Calculated properties

Within PET-MAD-S 1.6 (machine-learned potential), rhombohedral ordered InP₀.₈As₀.₂ (space group R3m, no. 160) is found to have a B0 of 63 GPa.

monoclinic NiPtFe₂ (space group P2/m, no. 10) ((001)-plane biaxial strain: +1.5%, cell clamped out of plane) was studied in RPBE, where its electronic DOS in a window of about ±0.2 eV centered on the Fermi energy equals 0.969 states/eV per atom, its average band velocity magnitude at EF equals 2.997 10⁵ m/s, its spin polarization near EF equals -65.09 % and its largest atomic spin magnetic moment equals 2.910 Bohr magnetons.